Computed values

HSE06//r2SCAN+rVV10 run on diamond(111), with one H on each top C atom, after adsorbing 18.3 O per nm², removal of one surface atom as CO2(g), 0.88 nm² cell (remark: not checked against measurements; an upper bound) finished: removal energy of the most easily removed site found, with surface species providing any ligands = 2.06 eV
hybrid DFT (HSE06) run on sapphire (alumina), H in an interstitial position adjacent to La replacing Al, in its lowest form at each charge (remark: not checked against measurements) finished: relaxation volume at charge -1, Fermi level at the top of the valence band = 23.6 Å3, relaxation volume for q = -1, EF at the CBM = 15.3 Å3, sensitivity of the defect formation energy to biaxial tensile strain in the (001) plane, charge state -1, electron chemical potential at the VBM = -949 meV/%, minimum ∂E_form/∂ε over orientations, uniaxial tension along [100] with lateral relaxation, charge state -1, Fermi level at Ev = -416 meV/%, maximum strain derivative of the defect formation energy over orientations, uniaxial tension along [100], charge state -1, Fermi level at the VBM = -261 meV/%
r2SCAN on r2SCAN+rVV10 geometries run on glassy Si4O5N2, reaction Si-N + HBr → Si-Br + H-N of one molecule with one Si-N bond, at one 1.75 Å bond picked for a low product, with the attacked Si bonded to 2 O and 2 N, and the leaving N to 3 Si at angles of 88° and 137° to the bond (remark: not checked against measurements; a learned potential made the glass) finished: encounter complex energy relative to the infinitely separated molecule and glass = 0.07 eV
G0W0@ωB97X-D3(BJ)//ωB97X-D3(BJ) run on gaseous InMe3(NHMe2), name: (dimethylamine)trimethylindium finished: ionization energy of occupied level 1, counted from the highest, degenerate levels grouped = 8.6 eV
r2SCAN+rVV10 on rescaled PBEsol geometries run on copper (Cu) [Fm-3m, cubic], B adatom on the (111) surface, unreconstructed, with the A step (close-packed, with a square microfacet), on the vicinal (557) surface with terraces 12.4 Å wide, one B per 7.6 Å of step, with B in the terrace's middle, bonded to 4 Cu of the terrace (remark: not checked against measurements) finished: energy relative to the most stable terrace site = 0.01 eV
HSE06-D3(BJ)//r2SCAN+rVV10 with a ωB97M-V cluster correction run on Si(110), with one H on each top Si atom, etch step (*Si)(*SiH)2Si• + NF3(g) → (*Si)(*SiH)2SiF + NF2(g) (the dangling bond taking F from NF3), 1.25 nm² cell (remark: r2SCAN+rVV10 missed its lab check on barriers; semilocal DFT tends to lower or remove radicals' barriers) finished: E_act (adsorbed reactants → TS) = 0.31 eV, saddle-point energy relative to the separated-reactant asymptote = 0.22 eV, reverse barrier height measured from the adsorbed product state = 3.63 eV, effective activation energy Ea,eff (largest rise from any state to any subsequent state, desorption included) = 0.31 eV
hybrid DFT (HSE06) run on aluminum nitride (AlN), K replacing Al, charge -1, spin 1/2, about Cs symmetry, nucleus: N with 3 Al at 1.88 to 1.91 Å and 1 K at 2.29 Å, with the most spin finished: integrated p spin density inside the atomic PAW sphere = 0.521 electrons
hybrid DFT (HSE06) run on ordered In0.25Al0.75As [P-43m, cubic], H in an interstitial position, an ordered alloy (remark: a lower state may be missing) finished: (+1/-1) transition level above the valence band = 0.99 eV, (+1/-1) transition level below the conduction band = 1.16 eV